DFT results

ordered Hf0.5Zr0.5C (space group #166) by DFT (PBE) → volume per atom 13 Å^3/atom